Calculated properties

In6GaPAs6 in Imm2, Mg_In defect (site 4 of 6), 1 in 12; r2SCAN+D3(BJ) (remark: doubtful); M_tot per cell 0.340 μB; largest on-site spin moment 0.042 μB
NaAlP2S6 in Fdd2, Na_i^{0} defect, 40-atom cell; TM (remark: doubtful); M_tot per cell 0.498 μB; largest on-site spin moment 0.031 μB
HfZr2PtSe8 in P2/m, As_Se defect (next to 2 Pt and 1 Zr), 1 in 16; rev-vdW-DF2 (remark: doubtful); M_tot per cell 0.162 μB; largest on-site spin moment 0.029 μB
HfSn3O8 in Cm, In_Sn defect (site 1 of 3), 1 in 9; GGA-PBEsol; M_tot per cell 1 μB; largest on-site spin moment 0.197 μB
CaV2O5 in P21/m, Br_O defect (next to 3 V), 1 in 20; vdW-DF2; M_tot per cell 0.998 μB; largest on-site spin moment 1.508 μB
ceria (CeO2) in Fm-3m, C substituting for O, 6.25% C; WC; M_tot per cell 2 μB; largest on-site spin moment 0.949 μB
chalcopyrite ZnSnAs2, Mo_Sn defect, 1 in 8; GGA-PBEsol; M_tot per cell 1.957 μB; largest on-site spin moment 1.162 μB
RbK2TlCl4 in P2/m, S_Cl defect (next to 3 K, 1 Rb and 2 Tl), 1 in 16; GGA-PBEsol; M_tot per cell 1 μB; largest on-site spin moment 0.421 μB